DFT results

The (001) surface of Ba3AlP3 (Cmce) was studied in r2SCAN+rVV10, where its surface energy equals 0.5 J m-2.
A (10-2) slab of TmMoO4F (P2_1/c, No. 14) was studied in r2SCAN+rVV10, where its surface energy equals 0.7 J m-2.
The (013) surface of NbCoAs (Pnma) was studied in r²SCAN, where its surface energy equals 1.8 J m-2.
Within r²SCAN, a (107) slab of NbAs (niobium arsenide) (I4_1md, No. 109) is found to have a surface energy of 2.0 J m-2.
A (101) slab of AgCu2SbS4 (I-42m, No. 121) was studied in r2SCAN+rVV10, where its surface energy equals 0.5 J m-2.
Within r²SCAN, a (100) slab of Nd2Mo4O15 (P-1, No. 2) (remark: perhaps lowered by a distortion) is found to have a surface energy of 0.4 J m-2.
Within r²SCAN, the (20-21) surface of ErFe4B (P6/mmm) is found to have a surface energy of 2.4 J m-2.
A (01-15) slab of ZnInAsTe (R3m, No. 160) was studied in r2SCAN+rVV10 (remark: may be polar), where its surface energy equals 0.8 J m-2.
A (101) slab of Sc5AsSe5 (C2/m, No. 12) was studied in r2SCAN+rVV10, where its surface energy equals 0.7 J m-2.
Within r2SCAN+rVV10, a (111) slab of BiThTe (P4/nmm, No. 129) is found to have a surface energy of 0.7 J m-2.
Within r²SCAN, a (11-22) slab of SrNi2F6 (P-31m, No. 162) is found to have a surface energy of 0.7 J m-2.
Within r²SCAN, a (001) slab of Co9Ge4B2 (I-42m, No. 121) is found to have a surface energy of 1.7 J m-2.
A (130) slab of Sr2CdAs2 (Cmc2_1, No. 36) was studied in r²SCAN, where its surface energy equals 0.7 J m-2.
A (01-12) slab of Li2BaMg2Ge2 (R-3m, No. 166) was studied in r2SCAN+rVV10, where its surface energy equals 0.8 J m-2.
A (110) slab of YPt4Ag (F-43m, No. 216) was studied in r2SCAN+rVV10, where its surface energy equals 2.0 J m-2.
Within r²SCAN, a (10-11) slab of Cs2Ba(TeO3)2 (R-3m, No. 166) is found to have a surface energy of 0.2 J m-2.
The (11-20) surface of Mn3WO6 (R-3) was studied in r²SCAN, where its surface energy equals 0.8 J m-2.
Within r²SCAN, the (110) surface of Ca2V2O7 (P-1) is found to have a surface energy of 0.6 J m-2.
A (110) slab of Li5AsSe4Br2 (Amm2, No. 38) was studied in r2SCAN+rVV10, where its surface energy equals 0.3 J m-2.
The (211) surface of Ta5Mn3 (P-4m2) was studied in r²SCAN, where its surface energy equals 2.5 J m-2.
The (10-13) surface of Zr3CN2 (P-3m1) was studied in r²SCAN, where its surface energy equals 1.9 J m-2.
Within r2SCAN+rVV10, a (0001) slab of HfH2Te (R-3m, No. 166) is found to have a surface energy of 0.2 J m-2.
Within r²SCAN, a (101) slab of ZnSnAsP (I2_12_12_1, No. 24) is found to have a surface energy of 0.7 J m-2.
Within r²SCAN, a (112) slab of LaCuAl6 (P4/mmm, No. 123) is found to have a surface energy of 1.0 J m-2.